compound & space group & theory & E$_{form}$ [eV/atom] \\
\hline
tetragonal ordered PbSe$_{0.125}$S$_{0.375}$Te$_{0.5}$ & I4/mmm & GGA-PBEsol & -0.4 \\